Computed values

crystal; space group; method; result
V2O5 (vanadium pentoxide); P21/c; r2SCAN+rVV10; "mean Bader charge (V) 2.32 e; mean Bader charge (O) -0.93 e"
Cs2KScBi2 intermetallic; Ibam; r2SCAN+rVV10; "mean Bader charge (Cs) 0.69 e; mean Bader charge (K) 0.71 e; mean Bader charge (Sc) 1.51 e; mean Bader charge (Bi) -1.80 e"
sodium lithium manganese telluride (NaLiMnTe2); P3m1; r2SCAN+rVV10; "mean Bader charge (Na) 0.85 e; mean Bader charge (Li) 0.87 e; mean Bader charge (Mn) 0.94 e; mean Bader charge (Te) -1.33 e"
cesium thallium tungsten chloride (CsTlWCl6); P312; r2SCAN+U+rVV10; "mean Bader charge (Cs) 0.90 e; mean Bader charge (Tl) 0.77 e; mean Bader charge (W) 2.15 e; mean Bader charge (Cl) -0.64 e"
BaCaMnSe3; Cmcm; r2SCAN+rVV10; "mean Bader charge (Ba) 1.47 e; mean Bader charge (Ca) 1.48 e; mean Bader charge (Mn) 1.00 e; mean Bader charge (Se) -1.32 e"
Y3HfBi5; P63/mcm; r2SCAN+rVV10; "mean Bader charge (Y) 1.62 e; mean Bader charge (Hf) 1.22 e; mean Bader charge (Bi) -1.22 e"
AgCl5S; Imma; r2SCAN+rVV10; "mean Bader charge (Ag) 0.67 e; mean Bader charge (S) 0.81 e; mean Bader charge (Cl) -0.30 e"
platinum silver boride (Pt2AgB2); I4/mmm; r2SCAN; "mean Bader charge (Pt) -0.72 e; mean Bader charge (Ag) 0.02 e; mean Bader charge (B) 0.71 e"
iron tantalum telluride (FeTa4Te4); Pbam; r2SCAN+rVV10; "mean Bader charge (Fe) -1.02 e; mean Bader charge (Ta) 1.01 e; mean Bader charge (Te) -0.75 e"
TaAu5 intermetallic; P4/mmm; r2SCAN; "mean Bader charge (Ta) 1.25 e; mean Bader charge (Au) -0.25 e"
KThCl5; C2/c; r2SCAN+rVV10; "mean Bader charge (K) 0.89 e; mean Bader charge (Th) 2.62 e; mean Bader charge (Cl) -0.70 e"
potassium thorium molybdenum oxide (K2ThMo3O12); C2/c; r2SCAN; "mean Bader charge (K) 0.89 e; mean Bader charge (Th) 2.86 e; mean Bader charge (Mo) 2.74 e; mean Bader charge (O) -1.07 e"
V3Ru2Pt3; Immm; r2SCAN; "mean Bader charge (V) 1.21 e; mean Bader charge (Ru) -0.29 e; mean Bader charge (Pt) -1.01 e"
C15H10CdO6; P2/c; r2SCAN+rVV10; "mean Bader charge (Cd) 1.42 e; mean Bader charge (H) 0.20 e; mean Bader charge (C) 0.27 e; mean Bader charge (O) -1.24 e"
Sr2La2Cu3FeO10; Pbam; r2SCAN+U; "mean Bader charge (Sr) 1.61 e; mean Bader charge (La) 2.15 e; mean Bader charge (Cu) 1.07 e; mean Bader charge (Fe) 1.89 e; mean Bader charge (O) -1.26 e"
AgIn2Ga2; Ibam; r2SCAN; "mean Bader charge (Ag) -0.37 e; mean Bader charge (In) 0.24 e; mean Bader charge (Ga) -0.05 e"
rubidium cadmium zirconium fluoride (RbCdZrF7); Cmcm; r2SCAN; "mean Bader charge (Rb) 0.93 e; mean Bader charge (Cd) 1.55 e; mean Bader charge (Zr) 2.88 e; mean Bader charge (F) -0.77 e"
C12H12N2O2S2; P21/c; r2SCAN+rVV10; "mean Bader charge (C) 0.09 e; mean Bader charge (H) 0.10 e; mean Bader charge (O) -0.63 e; mean Bader charge (N) -0.69 e; mean Bader charge (S) 0.20 e"
HfFe intermetallic; Pm-3m; r2SCAN; "mean Bader charge (Hf) 1.29 e; mean Bader charge (Fe) -1.29 e"
ClCs6F2H3; C2/m; r2SCAN+rVV10; "mean Bader charge (Cs) 0.82 e; mean Bader charge (H) -0.76 e; mean Bader charge (Cl) -0.84 e; mean Bader charge (F) -0.89 e"
TiBe2; Fd-3m; r2SCAN; "mean Bader charge (Ti) 0.99 e; mean Bader charge (Be) -0.50 e"
barium calcium arsenide (BaCaAs); I4/mmm; r2SCAN+rVV10; "mean Bader charge (Ba) 1.17 e; mean Bader charge (Ca) 1.18 e; mean Bader charge (As) -2.03 e"
antiperovskite Ca3OSn; -; r2SCAN; "mean Bader charge (Ca) 1.37 e; mean Bader charge (Sn) -2.54 e; mean Bader charge (O) -1.57 e"
Ba2GaSiP; P21/m; r2SCAN+rVV10; "mean Bader charge (Ba) 1.30 e; mean Bader charge (Ga) 0.03 e; mean Bader charge (Si) -1.13 e; mean Bader charge (P) -1.50 e"
cesium tantalum sulfide (Cs4Ta2S11); Pca21; r2SCAN+rVV10; "mean Bader charge (Cs) 0.83 e; mean Bader charge (Ta) 2.12 e; mean Bader charge (S) -0.69 e"
FeGe2O6Zn; C2/c; r2SCAN+U; "mean Bader charge (Zn) 1.41 e; mean Bader charge (Fe) 1.52 e; mean Bader charge (Ge) 2.45 e; mean Bader charge (O) -1.31 e"
YNbO4; C2/m; r2SCAN; "mean Bader charge (Y) 2.26 e; mean Bader charge (Nb) 2.85 e; mean Bader charge (O) -1.28 e"
PtSe4; P21/c; r2SCAN+rVV10; "mean Bader charge (Pt) 0.14 e; mean Bader charge (Se) -0.03 e"
C4H6B12Cs2I12N2; C2/m; r2SCAN+rVV10; "mean Bader charge (Cs) 0.87 e; mean Bader charge (B) 0.17 e; mean Bader charge (C) 0.52 e; mean Bader charge (N) -1.38 e; mean Bader charge (H) 0.10 e; mean Bader charge (I) -0.31 e"
calcium gold phosphide (CaAu2P4); Fddd; r2SCAN; "mean Bader charge (Ca) 1.52 e; mean Bader charge (Au) -0.34 e; mean Bader charge (P) -0.21 e"
Zr3Co2 intermetallic; Immm; r2SCAN; "mean Bader charge (Zr) 1.09 e; mean Bader charge (Co) -1.64 e"
Ca2ScHfBi4 intermetallic; P2/m; r2SCAN+rVV10; "mean Bader charge (Ca) 1.39 e; mean Bader charge (Sc) 1.54 e; mean Bader charge (Hf) 1.57 e; mean Bader charge (Bi) -1.47 e"